Calculated properties

| crystal | method | ΔZPE_ads [eV] | q$_{ads}$ (Bader) [e] | work-function difference between the surface with and without the adsorbate, one adsorbate per 1.4 nm² [eV] | highest adsorbate normal-mode frequency (harmonic approximation) [cm⁻¹] |
|---|---|---|---|---|---|
| AlCp adsorbed on Al-terminated Al3Ti(110) | rev-vdW-DF2 | 0.03 | 0.03 | -0.48 | 3150 |